Calculated properties

Formula	Symmetry	System	Theory	Volume [A^3/atom]
MgHg5Se2Te4	Cm	at 2 GPa	r²SCAN	31.6
YSi	P21/m	-	GGA-PBEsol	21.1
BaAg2HfSe3S	P1	-	AM05	26.9
GaInCu2Te4	I-42m	under biaxial strain of +1% in the (001) plane	N12	28.7
RhMnTiGe	F-43m	-	optB88-vdW	13.4
Nb3Mn2Ag	P4/mmm	-	HSE	15.4
V2Ca2O7	P-1	under biaxial strain of -1% in the (001) plane	GGA-PBEsol	12.8
Zn2TiGeO6	R3	-	PBE0+SOC	9.8